Computed values

With LAK on r2SCAN geometries, we obtain for a Zn atom (neighbours O at 1.91, 2.00 and 2.12 Å; H at 1.73 Å; nearest metal Ga at 3.24 Å; 1.73 Å from the defect) at an O vacancy holding one H (charge 0; as H on metal; the missing O was bonded to 2 Ga and 1 Zn; nearest metals Ga at 1.6 Å, Ga at 1.9 Å, Zn at 2.3 Å, Ga at 3.0 Å and Ga at 3.3 Å) in amorphous Ga-Zn oxide (Ga:Zn = 5:1) (remark: not checked against measurements; a learned potential made the glass; the isotropic part lacks core polarization; this form is never the stable one in HSE06) an isotropic part of the ⁶⁷Zn hyperfine interaction of 106 MHz, a smallest-magnitude principal value of the ⁶⁷Zn hyperfine tensor of 98.0 MHz, a principal ⁶⁷Zn HFCC (middle in magnitude) of 101 MHz and a principal ⁶⁷Zn HFCC (largest in magnitude) of 119 MHz.
Calculations on a Zn atom (neighbours O at 2.00, 2.00, 2.03 and 2.08 Å; nearest metal Zn at 2.91 Å; 3.36 Å from the defect) at an O vacancy holding one H (charge 0; as H on metal; the missing O was bonded to 2 Ga and 1 Zn; nearest metals Ga at 1.7 Å, Zn at 2.0 Å, Ga at 2.9 Å, Zn at 3.0 Å and Zn at 3.3 Å) in amorphous Ga-Zn mixed oxide with a molar Ga-to-Zn ratio of 1:5 with HSE06 on r2SCAN geometries (remark: not checked against measurements; a learned potential made the glass; it may ionize in a larger cell; the isotropic part lacks core polarization; this form is never the stable one in HSE06) yield an isotropic part of the ⁶⁷Zn hyperfine interaction of 52.8 MHz, a smallest-magnitude principal value of the ⁶⁷Zn hyperfine tensor of 48.7 MHz, a principal ⁶⁷Zn HFCC (middle in magnitude) of 51.9 MHz and a principal ⁶⁷Zn HFCC (largest in magnitude) of 57.7 MHz.
Calculations on a Zn atom (neighbours O at 1.95, 1.96, 2.03 and 2.46 Å; nearest metal Zn at 3.01 Å; 2.07 Å from the defect) at an O vacancy with one H 3.0 Å away (charge 0; as H on metal; the missing O was bonded to 2 Ga and 2 Zn; the metals nearest to the vacant site are Ga at 1.9 Å, Zn at 2.1 Å, Ga at 2.1 Å, Zn at 3.2 Å and Ga at 3.2 Å) in amorphous Ga-Zn mixed oxide with a molar Ga-to-Zn ratio of 2:1 with HSE06 on r2SCAN geometries (remark: not checked against measurements; a learned potential made the glass; the isotropic part lacks core polarization; this form is never the stable one in HSE06) yield an isotropic part of the ⁶⁷Zn hyperfine interaction of 50.9 MHz, a smallest-magnitude principal value of the ⁶⁷Zn hyperfine tensor of 47.9 MHz, a principal ⁶⁷Zn HFCC (middle in magnitude) of 48.1 MHz and a principal ⁶⁷Zn HFCC (largest in magnitude) of 56.7 MHz.
With HSE06 on r2SCAN geometries, we obtain for a Zn atom (neighbours O at 1.88 and 1.89 Å; H at 1.56 Å; nearest metal Zn at 2.93 Å; 1.56 Å from the defect) at an O vacancy with one H 2.5 Å away (charge 0; as H on metal; the missing O was bonded to 1 Ga and 2 Zn; the metals nearest to the vacant site are Ga at 1.7 Å, Zn at 1.8 Å, Zn at 2.2 Å, Ga at 3.5 Å and Zn at 3.6 Å) in InGaZnO4 in a low-density amorphous state at 5.24 g/cm³ (remark: not checked against measurements; a learned potential made the glass; the isotropic part lacks core polarization; this form is never the stable one in HSE06) an isotropic part of the ⁶⁷Zn hyperfine interaction of -9.8 MHz, a smallest-magnitude principal value of the ⁶⁷Zn hyperfine tensor of -6.5 MHz, a principal ⁶⁷Zn HFCC (middle in magnitude) of -10.7 MHz and a principal ⁶⁷Zn HFCC (largest in magnitude) of -12.4 MHz.
Calculations on a Zn atom (neighbours O at 1.93, 1.93 and 2.08 Å; nearest metal Zn at 2.64 Å; 1.68 Å from the defect) with the most spin in its sphere at an O vacancy with one H 2.3 Å away (charge 0; as H on metal; the missing O was bonded to 1 In and 3 Zn; the metals nearest to the vacant site are Zn at 1.7 Å, Zn at 1.8 Å, Zn at 1.8 Å, In at 2.3 Å and Ga at 3.6 Å) in amorphous indium gallium zinc oxide with an atomic ratio of In:Ga:Zn = 1:1:4 with r²SCAN (remark: not checked against measurements; a learned potential made the glass; it may ionize in a larger cell; the isotropic part lacks core polarization; this form is never the stable one in HSE06) yield an isotropic part of the ⁶⁷Zn hyperfine interaction of 210 MHz, a smallest-magnitude principal value of the ⁶⁷Zn hyperfine tensor of 196 MHz, a principal ⁶⁷Zn HFCC (middle in magnitude) of 203 MHz and a principal ⁶⁷Zn HFCC (largest in magnitude) of 232 MHz.
Calculations on a Zn atom (neighbours O at 1.93, 1.96, 2.01 and 2.01 Å; nearest metal Zn at 2.68 Å; 3.13 Å from the defect) at an O vacancy holding one H (charge 0; as H on metal; the missing O was bonded to 1 In and 2 Zn; nearest metals Zn at 1.7 Å, Zn at 2.0 Å, In at 2.3 Å, Zn at 3.0 Å and Zn at 3.1 Å) in amorphous indium gallium zinc oxide with an atomic ratio of In:Ga:Zn = 1:1:2 with r²SCAN (remark: not checked against measurements; a learned potential made the glass; the isotropic part lacks core polarization; this form is never the stable one in HSE06) yield an isotropic part of the ⁶⁷Zn hyperfine interaction of 4.8 MHz, a smallest-magnitude principal value of the ⁶⁷Zn hyperfine tensor of 4.1 MHz, a principal ⁶⁷Zn HFCC (middle in magnitude) of 4.4 MHz and a principal ⁶⁷Zn HFCC (largest in magnitude) of 5.8 MHz.
Calculations on a Zn atom (neighbours O at 1.83 and 1.87 Å; nearest metal Ga at 2.62 Å; 2.04 Å from the defect) at an O vacancy holding one H (charge 0; as H on metal; the missing O was bonded to 2 Ga and 2 Zn; nearest metals Zn at 2.0 Å, Zn at 2.1 Å, Ga at 2.1 Å, Ga at 2.3 Å and Zn at 3.1 Å) in amorphous indium gallium zinc oxide with an atomic ratio of In:Ga:Zn = 1:3:6 with HSE06 on r2SCAN geometries (remark: not checked against measurements; a learned potential made the glass; the isotropic part lacks core polarization; this form is never the stable one in HSE06) yield an isotropic part of the ⁶⁷Zn hyperfine interaction of 176 MHz, a smallest-magnitude principal value of the ⁶⁷Zn hyperfine tensor of 160 MHz, a principal ⁶⁷Zn HFCC (middle in magnitude) of 168 MHz and a principal ⁶⁷Zn HFCC (largest in magnitude) of 200 MHz.
Calculations on a Zn atom (neighbours O at 1.87, 1.94 and 2.00 Å; nearest metal In at 2.96 Å; 2.36 Å from the defect) at an O vacancy with one H 2.7 Å away (charge 0; as H on metal; the missing O was bonded to 3 In; the metals nearest to the vacant site are In at 1.7 Å, Zn at 2.4 Å, In at 2.5 Å, Zn at 2.5 Å and Zn at 3.2 Å) in amorphous In-Zn mixed oxide with a molar In-to-Zn ratio of 2:1 with LAK on r2SCAN geometries (remark: not checked against measurements; a learned potential made the glass; the structure isn't a minimum in HSE06; it may ionize in a larger cell; the isotropic part lacks core polarization; this form is never the stable one in HSE06) yield an isotropic part of the ⁶⁷Zn hyperfine interaction of -19.3 MHz, a smallest-magnitude principal value of the ⁶⁷Zn hyperfine tensor of -12.0 MHz, a principal ⁶⁷Zn HFCC (middle in magnitude) of -20.3 MHz and a principal ⁶⁷Zn HFCC (largest in magnitude) of -25.5 MHz.
With LAK on r2SCAN geometries, we obtain for a Zn atom (neighbours O at 1.88, 1.90 and 1.92 Å; nearest metal Ga at 3.08 Å; 2.07 Å from the defect) at an O vacancy with one H 2.1 Å away (charge 0; as H on metal; the missing O was bonded to 1 Ga and 3 Zn; the metals nearest to the vacant site are Ga at 1.7 Å, Zn at 2.1 Å, Zn at 2.4 Å, Zn at 2.4 Å and Zn at 3.3 Å) in amorphous Ga-Zn mixed oxide with a molar Ga-to-Zn ratio of 1:2 (remark: not checked against measurements; a learned potential made the glass; it may ionize in a larger cell; the isotropic part lacks core polarization; this form is never the stable one in HSE06) an isotropic part of the ⁶⁷Zn hyperfine interaction of 1.7 MHz, a smallest-magnitude principal value of the ⁶⁷Zn hyperfine tensor of 0.0 MHz, a principal ⁶⁷Zn HFCC (middle in magnitude) of -1.8 MHz and a principal ⁶⁷Zn HFCC (largest in magnitude) of 7.0 MHz.